r²SCAN+rVV10 predicts that an O atom (in CH3O3Zn; bonded to 2 O) of the adsorbed product of the step O-ZnMe* + O3 → O-Zn(OOOMe)* (earlier: ZnMe2 binds at O-H and loses Me as CH4) on α-cristobalite SiO2(101) slab with single (Q3) silanols at a coverage of 4.9 nm⁻² (adsorbed at an areal density of 0.61/nm²) (remark: the product may have lower forms) has a minimum O–O bond length of 1.43 angstrom, a maximum O–O bond length of 1.46 angstrom and a vertical distance above the highest heavy atom of the adsorbate-free surface of 2.7 angstrom.
RPBE predicts that Sb/Ir(100) (single adatom) (remark: not checked against measurements) has an adatom binding energy relative to the free atom (negative = bound) of -4.956 eV.
r²SCAN-D4//ωB97X-D3(BJ) (ωB97X-V for some structures) predicts that the gas-phase formation of Ru(HCOO)Cl3 and HCl from RuCl4 and HCOOH by protonolysis (remark: the same calculation in ωB97M-V missed its lab check on transition metals' reaction enthalpies; a ground state's spin is unsure) has a H(products) − H(reactants) at 298 K of 3.5 kJ mol⁻¹.
r²SCAN gives the V_Al–Ar complex in tetragonal titanium trialuminide (TiAl3) (space group I4/mmm) (most stable Al vacancy site, Ar with 4 Ti and 8 Al neighbors) (remark: rough, from a coarse k-mesh) a relaxation volume ΔV_rel of 9.0 Å³.
HSE06 predicts that the C_Si–H complex near the interface between SiO2 and the polar faces of 4H-SiC (3.8 Å from the SiO2/4H-SiC(000-1) C-face interface (interface 2), on the 4H-SiC side) (remark: one site in one model; not checked against measurements) has a binding energy of H (positive for bound) referenced to the H interstitial 7.0 Å deep in 4H-SiC, EF at the conduction-band minimum of 4H-SiC of 1.09 eV.
HSE06 on r²SCAN geometries gives an O atom (bonded to 1 In and 2 Ga; 3.75 Å from the defect) at interstitial H (charge +1; as a hydroxyl; nearest metals Ga at 2.4 Å, In at 2.5 Å, In at 2.5 Å, Zn at 2.7 Å and Ga at 2.9 Å) in amorphous In-Ga-Zn oxide (In:Ga:Zn = 1:3:2) (remark: such values missed their lab check; a learned potential made the glass) a ¹⁷O C_Q of 5.44 MHz.
r²SCAN predicts that an O atom (bonded to 3 In and 1 Zn; 3.37 Å from the defect) at an O vacancy holding one H (charge -1; as H on metal; the missing O was bonded to 3 In and 1 Zn; nearest metals In at 1.6 Å, In at 2.0 Å, Zn at 2.1 Å, In at 2.7 Å and In at 3.4 Å) in amorphous In-Ga-Zn oxide (In:Ga:Zn = 5:1:3) (remark: not checked against measurements; a learned potential made the glass; it may ionize in a larger cell; metals trap two of the electrons, and in HSE06 such forms are almost never as stable as charge +1; without the cell's charged background, about 0.2 eV higher per unit of positive charge; with the core hole its sign may differ) has an initial-state contribution to the O 1s binding energy shift from the average over O atoms in the defect-free film of 0.09 eV and a defect-induced initial-state shift in the O 1s binding energy of the same atom of -0.08 eV.
PBEsol ΔSCF on r²SCAN+rVV10 geometries predicts that a surface O atom (bonded to Ge, and to Ti of the adsorbate; level with the adsorbate-free surface's top heavy atom) beside the adsorbed product of the step O-H* + TiCl4 → O-TiCl3* + HCl on Ge(100)-(2×1) with one OH and one H coadsorbed on each dimer in a non-alternating arrangement along the row (adsorbed at an areal density of 0.78/nm²) (remark: its lab check passed, but had no case like this; the product may have lower forms) has an O 1s BE (vs. E_vac of the adsorbate-free surface, one-point calibration to experiment) of 535.86 eV.